First-principles data

Cd5HgSe3Te3(010) surface in Cm, No. 8, 6.7 Å slab by GGA-PBE -> EA 4.0 eV
SrCdSnH2(11-20) surface in P3m1, No. 156, 7.1 Å slab by LDA -> EA 3.9 eV
zinc-blende BP in F-43m, (110) surface, 11.3 Å film by HSE -> EA 5.0 eV
2H-indium(III) arsenide(10-10) surface, 11.2 Å slab by RPBE -> EA 3.9 eV [measured: InAs (F-43m): electron affinity 4.88 eV]
ordered HfSe1.5S0.5, sheet by GGA-PBEsol -> EA 5.1 eV
zinc silicon nitride(11-20) surface in R-3m, No. 166, 8.5 Å slab by LDA -> EA 4.0 eV
Ge3SSeTe(010) surface in Cm, No. 8, 10.0 Å slab by PW91 -> EA 4.3 eV
ordered AlTe0.5Se0.5, sheet by r2SCAN+D4 -> EA 3.6 eV
ordered SnS1.5Se0.5(110) surface in Imm2, No. 44, 10.5 Å slab by HSE06@PBE -> EA 4.9 eV
lithium nitride hydride(001) surface in I41/a, No. 88, 4.9 Å slab by PBE0@PBE -> EA 1.0 eV
SnGe2(100) surface in C2/m, No. 12, H-capped slab of thickness 18.9 Å by PBE+D3(BJ) -> EA 4.3 eV
ordered In0.5Al0.5N(11-20) surface in R3m, No. 160, 5.0 Å slab by LAK -> EA 4.2 eV